First-principles data

O dangling bond (backed by one Si) with added F near the interface of SiO2 on Si(001) (model 3), within non-crystalline SiO₂, 5.4 Å from interface no. 1 / DFT-r2SCAN (remark: one site in one model; the site was built around H, so may be tight; a lower structure may be missing; the passivant doesn't stay bonded at the defect; the defect moves or rebonds away from this site; not checked against measurements) / fluorine binding energy relative to the interstitial 5.2 Å inside amorphous SiO₂, with the Fermi level at the silicon valence band maximum (positive if bound): -0.38 eV / fluorine binding energy relative to the interstitial 5.2 Å inside amorphous SiO₂, with the Fermi level at the middle of the Si band gap (positive if bound): -0.76 eV / F dissociation energy to an interstitial site 5.2 Å into a-SiO₂, EF at the Si CBM (positive if bound): -1.14 eV